First-principles data

amorphous In-Zn oxide (In:Zn = 1:1), In atom (bonded to 5 O; 3.41 Å from the defect) at an O vacancy holding two H (charge 0; as two H on metals; the missing O was bonded to 4 In; nearest metals In at 2.1 Å, In at 2.2 Å, In at 2.2 Å, In at 2.3 Å and Zn at 3.5 Å)
functional: r2SCAN meta-GGA
remark: such values missed their lab check, which had only other elements; a learned potential made the glass
¹¹⁵In quadrupole coupling C_Q (eQV_zz/h): -187 MHz
quadrupolar asymmetry: 0.64

amorphous oxide with a metal composition of In:Ga:Zn = 2:1:2, In atom (bonded to 5 O; to 6 O without the defect; 2.69 Å from the defect) at an O vacancy (charge +2; the missing O was bonded to 1 In and 2 Ga; nearest metals Ga at 2.6 Å, In at 2.7 Å, Ga at 2.8 Å, Zn at 3.3 Å and Ga at 3.3 Å)
functional: r2SCAN meta-GGA
remark: such values missed their lab check, which had only other elements; a learned potential made the glass; the sign means little, as η is near 1
¹¹⁵In quadrupole coupling C_Q (eQV_zz/h): 288 MHz
quadrupolar asymmetry: 0.99

amorphous oxide with a metal composition of In:Ga:Zn = 1:3:2, In atom (bonded to 6 O; 3.61 Å from the defect) at an O vacancy holding two H (charge +2; as one H on metal and a hydroxyl; the missing O was bonded to 2 In, 1 Ga and 1 Zn; nearest metals Ga at 1.7 Å, In at 2.2 Å, Zn at 2.6 Å, In at 2.7 Å and Ga at 3.7 Å)
functional: HSE06 on r2SCAN geometries
remark: such values missed their lab check, which had only other elements; a learned potential made the glass
¹¹⁵In quadrupole coupling C_Q (eQV_zz/h): 243 MHz

amorphous In-Ga-Zn oxide (In:Ga:Zn = 3:1:2), In atom (bonded to 7 O at 2.10 to 2.64 Å), defect-free, quenched sample 7
functional: r2SCAN meta-GGA
remark: such values missed their lab check, which had only other elements; a learned potential made the glass
¹¹⁵In quadrupole coupling C_Q (eQV_zz/h): 269 MHz
quadrupolar asymmetry: 0.86

amorphous In-Zn mixed oxide with a molar In-to-Zn ratio of 1:3, In atom (bonded to 5 O; 3.49 Å from the defect) at an O vacancy holding one H (charge -1; as H on metal; the missing O was bonded to 1 In and 3 Zn; nearest metals Zn at 1.5 Å, Zn at 2.0 Å, Zn at 2.1 Å, In at 2.1 Å and In at 3.5 Å)
functional: HSE06 on r2SCAN geometries
remark: such values missed their lab check, which had only other elements; a learned potential made the glass; it may ionize in a larger cell; metals trap two of the electrons, and in HSE06 such forms are almost never as stable as charge +1
¹¹⁵In quadrupole coupling C_Q (eQV_zz/h): -171 MHz

amorphous InGaZnO4 cooled from the melt at 270 K/ps, In atom (with a share of the trapped electrons; neighbours O at 2.16, 2.20, 2.25 and 2.30 Å; nearest metal Zn at 2.64 Å; 5.22 Å from the defect) at interstitial H (charge -1; as a hydroxyl; nearest metals Ga at 2.5 Å, Ga at 2.6 Å, Zn at 2.6 Å, Ga at 2.8 Å and Zn at 2.9 Å)
functional: LAK on r2SCAN geometries
remark: such values missed their lab check, which had only other elements; a learned potential made the glass; it may ionize in a larger cell; metals trap two of the electrons, and in HSE06 such forms are almost never as stable as charge +1
¹¹⁵In quadrupole coupling C_Q (eQV_zz/h): 175 MHz
quadrupolar asymmetry: 0.63

amorphous oxide with a metal composition of In:Ga:Zn = 3:1:1, In atom (bonded to 5 O; 3.83 Å from the defect) at an O vacancy (charge 0; the missing O was bonded to 3 In and 1 Ga; nearest metals In at 2.1 Å, In at 2.1 Å, Ga at 2.2 Å, In at 2.4 Å and In at 2.6 Å)
functional: r2SCAN meta-GGA
remark: such values missed their lab check, which had only other elements; a learned potential made the glass; it may ionize in a larger cell
¹¹⁵In quadrupole coupling C_Q (eQV_zz/h): 200 MHz
quadrupolar asymmetry: 0.56

amorphous In-Ga-Zn oxide (In:Ga:Zn = 10:1:1), In atom (bonded to 5 O at 2.06 to 2.28 Å), defect-free, quenched sample 1
functional: r2SCAN with semicore states
remark: such values missed their lab check, which had only other elements; a learned potential made the glass
¹¹⁵In quadrupole coupling C_Q (eQV_zz/h): 239 MHz

amorphous In-Ga-Zn oxide (In:Ga:Zn = 2:1:1), In atom (bonded to 6 O at 2.08 to 2.60 Å), defect-free, quenched sample 2
functional: LAK on r2SCAN geometries
remark: such values missed their lab check, which had only other elements; a learned potential made the glass
¹¹⁵In quadrupole coupling C_Q (eQV_zz/h): 103 MHz

amorphous oxide with a metal composition of In:Ga:Zn = 1:1:4, In atom (bonded to 5 O; 2.58 Å from the defect) at interstitial H (charge -1; as a hydroxyl; nearest metals Ga at 2.5 Å, In at 2.5 Å, In at 2.6 Å, In at 2.7 Å and Zn at 2.8 Å)
functional: HSE06 on r2SCAN geometries
remark: such values missed their lab check, which had only other elements; a learned potential made the glass; it may ionize in a larger cell; metals trap two of the electrons, and in HSE06 such forms are almost never as stable as charge +1; includes a lasting rearrangement of the glass
¹¹⁵In quadrupole coupling C_Q (eQV_zz/h): 168 MHz

amorphous In-Zn oxide (In:Zn = 5:1), In atom (bonded to 6 O; 3.52 Å from the defect) at an O vacancy holding two H (charge 0; as two H on metals; the missing O was bonded to 3 In; nearest metals In at 2.0 Å, In at 2.1 Å, In at 2.3 Å, In at 2.8 Å and In at 3.3 Å)
functional: LAK on r2SCAN geometries
remark: such values missed their lab check, which had only other elements; a learned potential made the glass; the sign means little, as η is near 1
¹¹⁵In quadrupole coupling C_Q (eQV_zz/h): -198 MHz

amorphous In-Ga oxide (In:Ga = 3:1), In atom (bonded to 6 O at 2.11 to 2.45 Å), defect-free, quenched sample 4
functional: r2SCAN with semicore states
remark: such values missed their lab check, which had only other elements; a learned potential made the glass
¹¹⁵In quadrupole coupling C_Q (eQV_zz/h): -139 MHz

amorphous In-Ga mixed oxide with a molar In-to-Ga ratio of 2:1, In atom (bonded to 4 O; to 5 O without the defect; 2.97 Å from the defect) at interstitial H (charge -1; as H on metal; nearest metals In at 1.9 Å, Ga at 2.4 Å, In at 2.6 Å, Ga at 2.9 Å and In at 3.0 Å)
functional: LAK on r2SCAN geometries
remark: such values missed their lab check, which had only other elements; a learned potential made the glass; usually not the lowest form at this charge
¹¹⁵In quadrupole coupling C_Q (eQV_zz/h): -206 MHz

amorphous In-Ga-Zn oxide (In:Ga:Zn = 3:2:1), In atom (bonded to 5 O; 3.68 Å from the defect) at interstitial H (charge +1; as a hydroxyl; nearest metals Ga at 2.4 Å, In at 2.6 Å, In at 2.9 Å, In at 2.9 Å and In at 3.1 Å)
functional: HSE06 on r2SCAN geometries
remark: such values missed their lab check, which had only other elements; a learned potential made the glass; includes a lasting rearrangement of the glass
¹¹⁵In quadrupole coupling C_Q (eQV_zz/h): -428 MHz

amorphous oxide with a metal composition of In:Ga:Zn = 5:1:3, In atom (bonded to 5 O at 2.02 to 2.25 Å), quenched structure 2, no defects
functional: LAK on r2SCAN geometries
remark: such values missed their lab check, which had only other elements; a learned potential made the glass; the sign means little, as η is near 1
¹¹⁵In quadrupole coupling C_Q (eQV_zz/h): 192 MHz

amorphous oxide with a metal composition of In:Ga:Zn = 4:2:3, In atom (with a share of the trapped electrons; neighbours O at 2.11, 2.13, 2.21 and 2.25 Å; nearest metal Zn at 2.74 Å; 2.8 Å from the defect) at interstitial H (charge -1; as a hydroxyl; nearest metals Zn at 2.3 Å, Ga at 2.5 Å, Zn at 2.6 Å, In at 2.8 Å and Zn at 2.9 Å)
functional: HSE06 on r2SCAN geometries
remark: such values missed their lab check, which had only other elements; a learned potential made the glass; it may ionize in a larger cell; metals trap two of the electrons, and in HSE06 such forms are almost never as stable as charge +1; includes a lasting rearrangement of the glass
¹¹⁵In quadrupole coupling C_Q (eQV_zz/h): -322 MHz
quadrupolar asymmetry: 0.47

amorphous oxide with a metal composition of In:Ga:Zn = 4:1:1, In atom (neighbours O at 2.05, 2.05, 2.23 and 2.32 Å; H at 1.86 Å; nearest metal In at 3.14 Å; 1.86 Å from the defect) at an O vacancy holding two H (charge +2; as one H on metal and a hydroxyl; the missing O was bonded to 4 In; nearest metals In at 2.1 Å, In at 2.2 Å, In at 2.3 Å, In at 2.7 Å and In at 3.6 Å)
functional: LAK on r2SCAN geometries
remark: such values missed their lab check, which had only other elements; a learned potential made the glass; includes a lasting rearrangement of the glass
¹¹⁵In quadrupole coupling C_Q (eQV_zz/h): -277 MHz
quadrupolar asymmetry: 0.42

amorphous oxide with a metal composition of In:Ga:Zn = 2:1:3, In atom (bonded to 6 O; 3.59 Å from the defect) at interstitial H (charge -1; as H on metal; nearest metals Zn at 1.7 Å, In at 2.0 Å, Zn at 3.0 Å, In at 3.0 Å and Zn at 3.5 Å)
functional: LAK on r2SCAN geometries
remark: such values missed their lab check, which had only other elements; a learned potential made the glass; usually not the lowest form at this charge
¹¹⁵In quadrupole coupling C_Q (eQV_zz/h): 103 MHz

amorphous In-Ga-Zn oxide (In:Ga:Zn = 5:1:6), In atom (with a share of the trapped electrons; neighbours O at 2.08, 2.24 and 2.26 Å; nearest metal In at 2.93 Å; 1.35 Å from the defect) at an O vacancy (charge 0; the missing O was bonded to 3 In; nearest metals In at 1.3 Å, In at 2.2 Å, In at 3.0 Å, Zn at 3.3 Å and In at 3.3 Å)
functional: r2SCAN meta-GGA
remark: such values missed their lab check, which had only other elements; a learned potential made the glass; includes a lasting rearrangement of the glass; the sign means little, as η is near 1
¹¹⁵In quadrupole coupling C_Q (eQV_zz/h): 315 MHz
quadrupolar asymmetry: 0.94

amorphous In-Ga-Zn oxide (In:Ga:Zn = 2:2:1), In atom (bonded to 4 O; 3.69 Å from the defect) at interstitial H (charge -1; as H on metal; nearest metals In at 1.9 Å, In at 1.9 Å, Zn at 3.0 Å, Ga at 3.3 Å and In at 3.4 Å)
functional: LAK on r2SCAN geometries
remark: such values missed their lab check, which had only other elements; a learned potential made the glass; usually not the lowest form at this charge
¹¹⁵In quadrupole coupling C_Q (eQV_zz/h): -284 MHz

In2O3 in the amorphous state, In atom (bonded to 7 O; 3.68 Å from the defect) at an O vacancy (charge +2; the missing O was bonded to 3 In; nearest metals In at 2.2 Å, In at 2.6 Å, In at 2.7 Å, In at 3.4 Å and In at 3.7 Å)
functional: HSE06 on r2SCAN geometries
remark: such values missed their lab check, which had only other elements; a learned potential made the glass; includes a lasting rearrangement of the glass
¹¹⁵In quadrupole coupling C_Q (eQV_zz/h): 40 MHz

amorphous In-Ga mixed oxide with a molar In-to-Ga ratio of 1:2, In atom (bonded to 6 O at 2.02 to 2.36 Å), quenched structure 1, no defects
functional: HSE06 on r2SCAN geometries
remark: such values missed their lab check, which had only other elements; a learned potential made the glass
¹¹⁵In quadrupole coupling C_Q (eQV_zz/h): -344 MHz

amorphous In-Ga-Zn oxide (In:Ga:Zn = 1:3:6), In atom (bonded to 5 O; to 6 O without the defect; 2.58 Å from the defect) at interstitial H (charge +1; as a hydroxyl; nearest metals Ga at 2.3 Å, Zn at 2.5 Å, In at 2.6 Å, In at 2.9 Å and Ga at 2.9 Å)
functional: LAK on r2SCAN geometries
remark: such values missed their lab check, which had only other elements; a learned potential made the glass
¹¹⁵In quadrupole coupling C_Q (eQV_zz/h): 199 MHz

amorphous In-Ga oxide (In:Ga = 1:5), In atom (bonded to 6 O; 3.90 Å from the defect) at an O vacancy (charge +2; the missing O was bonded to 3 Ga; nearest metals Ga at 2.0 Å, Ga at 2.2 Å, Ga at 2.3 Å, Ga at 3.2 Å and Ga at 3.9 Å)
functional: LAK on r2SCAN geometries
remark: such values missed their lab check, which had only other elements; a learned potential made the glass
¹¹⁵In quadrupole coupling C_Q (eQV_zz/h): 158 MHz